DFT results

r2SCAN gives W2GeSn3 [Cm] (+2.25% shear strain between [010] and [001]) a mean density of states in a window of roughly ±0.2 eV centred on EF of 0.212 states/eV per atom, a strain energy Es of 3.957 meV atom⁻¹ and a shear stress of 3.048 GPa.